Calculations on a knocked-on silicon atom in SiGe in F4̄3m (bonded to 4 Ge, 144-atom cell at 0 K, kicked about 3° off [110], 38° from pointing at a bonded neighbour, on a line that passes 0.2 Å from the Si atom 3.9 Å ahead, one trajectory after a recoil of 20.6 eV) with r2SCAN molecular dynamics yield an E_kin of the PKA at 3.81 fs of 19.29 eV, an E_kin of the PKA at 4.79 fs of 18.55 eV, an E_kin of the PKA at 7.86 fs of 15.55 eV, an E_kin of the PKA at 11.23 fs of 13.00 eV, an E_kin of the PKA at 17.22 fs of 13.09 eV and an E_kin of the PKA at 24.49 fs of 11.23 eV.